Calculated properties

rhombohedral VCr4Al2C3 (R-3m, No. 166) | DFT (r2SCAN) | largest atomic moment 1.57 μB | magnetisation 0.55 T | size of the spin polarisation at Fermi level 39 % | lead of parallel spins over the best other order 0.0 meV per magnetic atom
orthorhombic Cs2MnS4 (Iba2, No. 45) | DFT (r2SCAN) | largest atomic moment 4.21 μB | magnetisation 0.00 T | lead of parallel spins over the best other order -23 meV per magnetic atom
orthorhombic MnAs2S4 (Ibam, No. 72) | r2SCAN+rVV10 | largest atomic moment 4.09 μB | magnetisation 0.00 T | lead of parallel spins over the best other order -152 meV per magnetic atom
orthorhombic EuPtAl (Pnma, No. 62) | DFT (r2SCAN) | largest atomic moment 6.72 μB | magnetisation 1.31 T | size of the spin polarisation at Fermi level 32 % | lead of parallel spins over the best other order 6 meV per magnetic atom
rhombohedral CrVO3 (R-3, No. 148) | DFT (r2SCAN) | largest atomic moment 2.32 μB
Cr2Co4GeSi (P4/mmm) | DFT (PBE) | largest atomic moment 2.14 μB | magnetisation 1.01 T | size of the spin polarisation at Fermi level 100 % | lead of parallel spins over the best other order 58 meV per magnetic atom
tetragonal U3BC3 (P4/mmm, No. 123) | DFT (r2SCAN) | largest atomic moment 1.31 μB | magnetisation 0.00 T | size of the spin polarisation at Fermi level 0.0 % | lead of parallel spins over the best other order -20 meV per magnetic atom
monoclinic Mn2F5 (C2/c, No. 15) | r2SCAN+U | largest atomic moment 4.16 μB | magnetisation 0.00 T | lead of parallel spins over the best other order -5 meV per magnetic atom